tetragonal ordered YPt2In0.5Ga1.5 in P-4m2, neutral antisite In on the Pt sublattice (In(Pt)) (site 2 of 3), 30-atom cell, from the pure elements; DFT-PBEsol; formation energy: 1.70 eV